First-principles data

| compound | case | theory | remark | minimum Ti-N separation at the Ti antisite [Å] | minimum Ti-Si separation at the Ti antisite [Å] | Ti antisite Bader charge [e] | Ti antisite Hirshfeld magnetic moment [μ_B] | site volume of the Ti antisite atom by Voronoi analysis [Å3] |
|---|---|---|---|---|---|---|---|---|
| substitutional Ti_Si at the coincidence-site interface of C54-structure TiSi₂(001) with TiN(111) terminated by N | most stable site, one antisite atom per 1.38 nm², matched at 7:19 surface cells, rotated by 4.2°, TiN strained by -3.1% and -3.6%, with a the shortest axis and c the longest | r2SCAN | an idealized interface, with no sites tried inside the TiN | 1.96 | 2.67 | 1.60 | 0.00 | 13.4 |